Calculated properties

Q: What does hybrid DFT (HSE06) give for a C dangling bond (backed by three Si, a C adatom over a second-layer C) with added H near the interface of SiO2 on the polar faces of 4H-SiC (0.4 Å inside the amorphous SiO2 layer from interface 1, which it forms with the Si face ((0001)) of 4H-SiC) (remark: one site in one model; shallow levels aren't counted; a lower structure may be missing; the defect moves or rebonds away from this site)?
A: The stable charge with the Fermi level at the VBM of 4H-SiC is 2 e and the stable charge with the Fermi level at the CBM of 4H-SiC is 0.00 e.

Task: estimate the HISS result for an O vacancy near where Al2O3 meets the (0001) face of 4H-SiC (2.2 Å deep in a-Al2O3 on C-face 4H-SiC (000-1), interface 2, 3 Al neighbours) (remark: one site in one model; shallow levels aren't counted; includes a wider rearrangement of the stack; a lower structure may be missing).
Answer: stable charge with the Fermi level at the VBM of 4H-SiC 2 e and stable charge with the Fermi level at the CBM of 4H-SiC 0.00 e